Calculated properties

V_In + H near the interface of a-HfO2 on a-In3GaZn2O8, within non-crystalline In3GaZn2O8, 3.2 Å from interface no. 1; HSE06 hybrid DFT (remark: one site in one model; the glass itself may hold the carrier; this method missed its lab check); thermodynamic transition level ε(0/-2) relative to the valence band maximum of amorphous In3GaZn2O8: 1.40 eV
Al_In with added H near the a-Al2O3/a-In3GaZn2O8 interface, within non-crystalline Al2O3, 0.1 Å from interface no. 1; HSE06 hybrid DFT (remark: one site in one model; the glass itself may hold the carrier; includes a wider rearrangement of the stack; its depth differs with its charge; this method missed its lab check); thermodynamic transition level ε(+3/+1) relative to the valence band maximum of amorphous In3GaZn2O8: 0.81 eV